LuIrGe (Pnma), r2SCAN structure, axes b < a < c
functional: r2SCAN + SOC
areal ballistic conductance for transport normal to the (001) plane: 0.193 ×10¹⁵ S/m²
areal ballistic conductance for transport normal to the (100) plane: 0.161 ×10¹⁵ S/m²
areal ballistic conductance for transport normal to the (010) plane: 0.218 ×10¹⁵ S/m²
areal ballistic conductance for transport normal to the (110) plane: 0.206 ×10¹⁵ S/m²
areal ballistic conductance for transport normal to the (101) plane: 0.190 ×10¹⁵ S/m²
areal ballistic conductance for transport normal to the (011) plane: 0.225 ×10¹⁵ S/m²

B4LaOs4 (P42/n), cell and coordinates from the r²SCAN meta-GGA
functional: r²SCAN
areal ballistic conductance for transport normal to the (001) plane: 0.430 ×10¹⁵ S/m²
areal ballistic conductance for transport normal to the (100) plane: 0.339 ×10¹⁵ S/m²
areal ballistic conductance for transport normal to the (110) plane: 0.341 ×10¹⁵ S/m²
areal ballistic conductance for transport normal to the (101) plane: 0.410 ×10¹⁵ S/m²
areal ballistic conductance for transport normal to the (111) plane: 0.397 ×10¹⁵ S/m²

NiPRh (P4/nmm), cell and coordinates from the r²SCAN meta-GGA
functional: r2SCAN + SOC
areal ballistic conductance for transport normal to the (001) plane: 0.225 ×10¹⁵ S/m²
areal ballistic conductance for transport normal to the (100) plane: 0.251 ×10¹⁵ S/m²
areal ballistic conductance for transport normal to the (110) plane: 0.241 ×10¹⁵ S/m²
areal ballistic conductance for transport normal to the (101) plane: 0.241 ×10¹⁵ S/m²
areal ballistic conductance for transport normal to the (111) plane: 0.239 ×10¹⁵ S/m²

TaPt2 (Cmcm), r2SCAN structure, axes c < b < a
functional: GGA-PBEsol
areal ballistic conductance for transport normal to the (001) plane: 0.537 ×10¹⁵ S/m²
areal ballistic conductance for transport normal to the (100) plane: 0.420 ×10¹⁵ S/m²
areal ballistic conductance for transport normal to the (010) plane: 0.488 ×10¹⁵ S/m²
areal ballistic conductance for transport normal to the (110) plane: 0.484 ×10¹⁵ S/m²
areal ballistic conductance for transport normal to the (101) plane: 0.520 ×10¹⁵ S/m²
areal ballistic conductance for transport normal to the (011) plane: 0.481 ×10¹⁵ S/m²

Chevrel-phase Mo6S8Y, cell and coordinates from the r²SCAN meta-GGA
functional: HSE
areal ballistic conductance for transport normal to the (0001) plane: 0.251 ×10¹⁵ S/m²
areal ballistic conductance for transport normal to the (10-10) plane: 0.0926 ×10¹⁵ S/m²
areal ballistic conductance for transport normal to the (11-20) plane: 0.0927 ×10¹⁵ S/m²
areal ballistic conductance for transport normal to the (10-11) plane: 0.164 ×10¹⁵ S/m²

Rh2Si3Y3 (Cmcm), r2SCAN-relaxed structure, a < b < c
functional: LAK
areal ballistic conductance for transport normal to the (001) plane: 0.196 ×10¹⁵ S/m²
areal ballistic conductance for transport normal to the (100) plane: 0.326 ×10¹⁵ S/m²
areal ballistic conductance for transport normal to the (010) plane: 0.224 ×10¹⁵ S/m²
areal ballistic conductance for transport normal to the (110) plane: 0.318 ×10¹⁵ S/m²
areal ballistic conductance for transport normal to the (101) plane: 0.323 ×10¹⁵ S/m²
areal ballistic conductance for transport normal to the (011) plane: 0.227 ×10¹⁵ S/m²

Al9Sr5 (R-3m), cell and coordinates from the r²SCAN meta-GGA
functional: r2SCAN + SOC
areal ballistic conductance for transport normal to the (0001) plane: 0.131 ×10¹⁵ S/m²
areal ballistic conductance for transport normal to the (10-10) plane: 0.349 ×10¹⁵ S/m²
areal ballistic conductance for transport normal to the (11-20) plane: 0.354 ×10¹⁵ S/m²
areal ballistic conductance for transport normal to the (10-11) plane: 0.347 ×10¹⁵ S/m²

Be2Nb3 (P4/mbm)
functional: LAK
remark: not checked against measurements
areal ballistic conductance for transport normal to the (001) plane: 0.897 ×10¹⁵ S/m²
areal ballistic conductance for transport normal to the (100) plane: 0.743 ×10¹⁵ S/m²
areal ballistic conductance for transport normal to the (110) plane: 0.682 ×10¹⁵ S/m²
areal ballistic conductance for transport normal to the (101) plane: 0.879 ×10¹⁵ S/m²
areal ballistic conductance for transport normal to the (111) plane: 0.856 ×10¹⁵ S/m²
⟨G/A⟩ in the ballistic limit, averaged over all plane normals: 0.795 ×10¹⁵ S/m²

AuBa (Pnma), crystal structure from r²SCAN, cell edges b, c, a in order of increasing length
functional: HSE
areal ballistic conductance for transport normal to the (111) plane: 0.294 ×10¹⁵ S/m²

In7Pt3 (Im-3m), cell and coordinates from the r²SCAN meta-GGA
functional: r²SCAN
areal ballistic conductance for transport normal to the (001) plane: 0.376 ×10¹⁵ S/m²
areal ballistic conductance for transport normal to the (110) plane: 0.348 ×10¹⁵ S/m²
areal ballistic conductance for transport normal to the (111) plane: 0.353 ×10¹⁵ S/m²

rocksalt AsY (Fm-3m), cell and coordinates from the r²SCAN meta-GGA
functional: GGA-PBEsol
areal ballistic conductance for transport normal to the (001) plane: 0.118 ×10¹⁵ S/m²
areal ballistic conductance for transport normal to the (110) plane: 0.121 ×10¹⁵ S/m²
areal ballistic conductance for transport normal to the (111) plane: 0.124 ×10¹⁵ S/m²

D019 Mg3Sn, cell and coordinates from the r²SCAN meta-GGA
functional: r2SCAN + SOC
areal ballistic conductance for transport normal to the (0001) plane: 0.718 ×10¹⁵ S/m²
areal ballistic conductance for transport normal to the (10-10) plane: 0.603 ×10¹⁵ S/m²
areal ballistic conductance for transport normal to the (11-20) plane: 0.611 ×10¹⁵ S/m²
areal ballistic conductance for transport normal to the (10-11) plane: 0.675 ×10¹⁵ S/m²

Pt3Sc2Si2 (Pbam), r2SCAN cell and atomic positions, with b > a > c
functional: r2SCAN + SOC
areal ballistic conductance for transport normal to the (001) plane: 0.178 ×10¹⁵ S/m²
areal ballistic conductance for transport normal to the (100) plane: 0.0786 ×10¹⁵ S/m²
areal ballistic conductance for transport normal to the (010) plane: 0.137 ×10¹⁵ S/m²
areal ballistic conductance for transport normal to the (110) plane: 0.106 ×10¹⁵ S/m²
areal ballistic conductance for transport normal to the (101) plane: 0.158 ×10¹⁵ S/m²
areal ballistic conductance for transport normal to the (011) plane: 0.176 ×10¹⁵ S/m²

CuSb2Y (P4/nmm), cell and coordinates from the r²SCAN meta-GGA
functional: r²SCAN
areal ballistic conductance for transport normal to the (001) plane: 0.182 ×10¹⁵ S/m²
areal ballistic conductance for transport normal to the (100) plane: 0.495 ×10¹⁵ S/m²
areal ballistic conductance for transport normal to the (110) plane: 0.438 ×10¹⁵ S/m²
areal ballistic conductance for transport normal to the (101) plane: 0.462 ×10¹⁵ S/m²
areal ballistic conductance for transport normal to the (111) plane: 0.423 ×10¹⁵ S/m²

O6RbTe2 (Fd-3m), cell and coordinates from the r²SCAN meta-GGA
functional: LAK
remark: its Fermi surface is small, so slight doping could change this greatly
areal ballistic conductance for transport normal to the (001) plane: 0.0431 ×10¹⁵ S/m²
areal ballistic conductance for transport normal to the (110) plane: 0.0476 ×10¹⁵ S/m²
areal ballistic conductance for transport normal to the (111) plane: 0.0495 ×10¹⁵ S/m²

Pd3Pb2Te2 (Pmmn), r2SCAN structure, axes a < c < b
functional: HSE
areal ballistic conductance for transport normal to the (001) plane: 0.154 ×10¹⁵ S/m²
areal ballistic conductance for transport normal to the (100) plane: 0.231 ×10¹⁵ S/m²
areal ballistic conductance for transport normal to the (010) plane: 0.226 ×10¹⁵ S/m²
areal ballistic conductance for transport normal to the (110) plane: 0.234 ×10¹⁵ S/m²
areal ballistic conductance for transport normal to the (101) plane: 0.204 ×10¹⁵ S/m²
areal ballistic conductance for transport normal to the (011) plane: 0.202 ×10¹⁵ S/m²

filled skutterudite Co4Sb12Sn, cell and coordinates from the r²SCAN meta-GGA
functional: r²SCAN
areal ballistic conductance for transport normal to the (001) plane: 0.256 ×10¹⁵ S/m²
areal ballistic conductance for transport normal to the (110) plane: 0.279 ×10¹⁵ S/m²
areal ballistic conductance for transport normal to the (111) plane: 0.288 ×10¹⁵ S/m²

Pt2SiY (Pnma), r2SCAN-optimized geometry, lattice parameters a > b > c
functional: r²SCAN
areal ballistic conductance for transport normal to the (111) plane: 0.314 ×10¹⁵ S/m²

L12 LuPt3, cell and coordinates from the r²SCAN meta-GGA
functional: HSE
areal ballistic conductance for transport normal to the (001) plane: 0.639 ×10¹⁵ S/m²
areal ballistic conductance for transport normal to the (110) plane: 0.669 ×10¹⁵ S/m²
areal ballistic conductance for transport normal to the (111) plane: 0.704 ×10¹⁵ S/m²

YAu2Si2 (I4/mmm), r2SCAN structure
functional: r²SCAN
areal ballistic conductance for transport normal to the (001) plane: 0.439 ×10¹⁵ S/m²
areal ballistic conductance for transport normal to the (100) plane: 0.422 ×10¹⁵ S/m²
areal ballistic conductance for transport normal to the (110) plane: 0.414 ×10¹⁵ S/m²
areal ballistic conductance for transport normal to the (101) plane: 0.433 ×10¹⁵ S/m²
areal ballistic conductance for transport normal to the (111) plane: 0.421 ×10¹⁵ S/m²

Ag5Ba (P6/mmm)
functional: LAK
remark: not checked against measurements
areal ballistic conductance for transport normal to the (0001) plane: 0.676 ×10¹⁵ S/m²
areal ballistic conductance for transport normal to the (10-10) plane: 0.372 ×10¹⁵ S/m²
areal ballistic conductance for transport normal to the (11-20) plane: 0.392 ×10¹⁵ S/m²
areal ballistic conductance for transport normal to the (10-11) plane: 0.580 ×10¹⁵ S/m²
⟨G/A⟩ in the ballistic limit, averaged over all plane normals: 0.499 ×10¹⁵ S/m²

GeSb3Zr5 (P63/mcm), cell and coordinates from the r²SCAN meta-GGA
functional: GGA-PBEsol
areal ballistic conductance for transport normal to the (0001) plane: 0.346 ×10¹⁵ S/m²
areal ballistic conductance for transport normal to the (10-10) plane: 0.248 ×10¹⁵ S/m²
areal ballistic conductance for transport normal to the (11-20) plane: 0.250 ×10¹⁵ S/m²
areal ballistic conductance for transport normal to the (10-11) plane: 0.313 ×10¹⁵ S/m²

Cu4Ge4Sc3 (Immm), r2SCAN-relaxed structure, a < b < c
functional: r2SCAN + SOC
areal ballistic conductance for transport normal to the (001) plane: 0.179 ×10¹⁵ S/m²
areal ballistic conductance for transport normal to the (100) plane: 0.291 ×10¹⁵ S/m²
areal ballistic conductance for transport normal to the (010) plane: 0.252 ×10¹⁵ S/m²
areal ballistic conductance for transport normal to the (110) plane: 0.297 ×10¹⁵ S/m²
areal ballistic conductance for transport normal to the (101) plane: 0.285 ×10¹⁵ S/m²
areal ballistic conductance for transport normal to the (011) plane: 0.250 ×10¹⁵ S/m²

IrNb (Pmma), crystal structure from r²SCAN, cell edges b, c, a in order of increasing length
functional: r²SCAN
areal ballistic conductance for transport normal to the (001) plane: 0.815 ×10¹⁵ S/m²
areal ballistic conductance for transport normal to the (100) plane: 0.695 ×10¹⁵ S/m²
areal ballistic conductance for transport normal to the (010) plane: 0.959 ×10¹⁵ S/m²
areal ballistic conductance for transport normal to the (110) plane: 0.968 ×10¹⁵ S/m²
areal ballistic conductance for transport normal to the (101) plane: 0.824 ×10¹⁵ S/m²
areal ballistic conductance for transport normal to the (011) plane: 0.997 ×10¹⁵ S/m²